Crystal & Space group & Case & Theory & Bader charge of the Sr atom in charge state 0 [e] & Bader charge of the Sr atom in charge state -2 [e] \\
\hline
HfZrO4 & P-1 & Sr on Zr's site, an ordered alloy & DFT (r2SCAN) & 1.58 & 1.57 \\